Task: estimate the a photodiode's simulation (drift-diffusion, with HSE06's gap and AMSET on r2SCAN's bands) result for monoclinic Sr$_{2}$Ca(BO$_{3}$)$_{2}$ [C2/c] (wavelength: 213, thickness: 1000, diameter: 30, bias: 2, gap: HSE06, bands: semilocal).
Answer: quantum efficiency at 213 nm 0.00 % and bandwidth-efficiency product 0.00 GHz